First-principles data

Formula, Symmetry, Case, Method, Remark, Result, experiment
Ga4SnAs2Te, I-42m, -, HSE06, -, "computed smallest direct band-gap energy E_g,dir 0.57 eV; bandgap calculated with spin–orbit coupling (SOC) 0.37 eV", -
chalcopyrite ZnGeP2, I-42d, -, an optimally tuned hybrid with spin-orbit coupling, -, computed E_gap 1.89 eV, "band gap = 2.2 eV (chalcopyrite, 0 K, direct)"
AgZnGaTe3, Cm, In on Zn's site, a hydrogen-like model (on r2SCAN+rVV10's band mass), a hydrogen-like estimate, donor level below the CBM (DD-RSH-CAM) 0.01 eV; deepest defect level from the nearest band edge (DD-RSH-CAM) 0.01 eV, -
CuIn3P2Te2, P-4m2, -, "derived from HSE06, and from the study of doping limits (r2SCAN, against HSE06's band edges)", -, Fermi energy range ΔE_F between the two doping limits 0.72 eV, -
(010) La2Al3Si surface, Pmm2, slab: large, the study of adsorption in BEEF-vdW (on RPBE's structures), -, standard deviation of the sulfur adsorption energy over the BEEF-vdW ensemble 0.27 eV, -
SnRu15C64O64, C2/m, -, HSE06, -, bandgap calculated with spin–orbit coupling (SOC) 0.67 eV, -
(100) Ag3Al surface, Pmmn, -, r2SCAN, -, WF 4.66 eV, -
(010) NaTa3N5 surface, Cmcm, -, r2SCAN, -, F adsorption energy (r2SCAN) -2.457 eV, -